Computed values

We ran DFT (r2SCAN) on Sr3Y2Si3 [Fmm2] and found that its maximum local magnetic moment is 0.05 μB, its Js is 0.00 T and its absolute DOS spin polarization at EF is 0.00 %.
We ran hybrid DFT (HSE06) on low-cristobalite AlPO4 [C2221] and found that its computed electronic band gap is 7.47 eV. Experimentally, AlPO4 (phase not stated) has an optical gap of 8.1 eV.